{"formula": "C14H23NOSi", "sg": "P-1", "xc": "r2SCAN+rVV10", "formation energy [eV/atom]": -0.2}
{"formula": "Na3YTi2Te6", "sg": "C2/m", "xc": "r2SCAN+rVV10", "formation energy [eV/atom]": -1.2}